PBE predicts that hexagonal diamond Si (P63/mmc) (+1.5% uniaxial strain along [11-20]) has an energy relative to the unstrained cell of 2.299 meV/atom and a uniaxial stress, positive in tension of 2.393 GPa.